InAl2Se3 (space group C2/m, monoclinic) | rVV10 | lowest optical-branch frequency at the BZ center (negative for an imaginary mode) 46.54 cm-1
BaPdAlSi2 (space group I4mm) | DFT-PBEsol (remark: without LO-TO splitting) | ω_max(Γ) 306 cm-1
In2Ga2PSb3 (space group Cm, monoclinic), at 6 GPa | DFT-r2SCAN | lowest optical-branch frequency at the BZ center (negative for an imaginary mode) 30.94 cm-1
M'-LuTaO4 (space group P2/c) | DFT-PBEsol | incompressibility 148 GPa
Sc6Zn2Al3In (space group I4mm) | PET-MAD-S 1.6 (machine-learned potential) | incompressibility 73 GPa
Ga2PSb (space group R3m, rhombohedral), +2.4% uniaxial strain along [0001], other dimensions held | DFT-HSE06 | mean density of states in a window of roughly ±0.2 eV centred on EF 0.011 states/eV per atom
Ca2Cu2NAs (space group P-6m2, hexagonal) | DFT-HSE06 (remark: without LO-TO splitting) | ω_max(Γ) 299 cm-1
CaCdAsH (space group P63mc), +1% uniaxial strain along [11-20] | DFT-r2SCAN | lattice parameter a 4.352 angstrom | unit cell dimension c 9.850 angstrom | ρ 4.666 g/cm3 | ⟨dNN⟩ 2.227 angstrom | minimum first-shell distance around H 1.848 angstrom | longest H bond length in the first coordination shell 1.848 angstrom
TaNbC2 (space group P-6, hexagonal) | SCAN | cell volume per atom 12.3 Å3/atom
InTaF6 (space group Fm-3m, cubic) | DFT (LDA) | calculated Eg (direct) 3.388 eV
CrAs2 (space group P-6m2, hexagonal) | DFT-PBEsol (remark: without LO-TO splitting) | ω_max(Γ) 351 cm-1
GaAl3P2Bi2 (space group R3m), +1.5% biaxial strain in the (0001) plane, other dimensions held | DFT-PBEsol (remark: without LO-TO splitting) | ω_max(Γ) 407 cm-1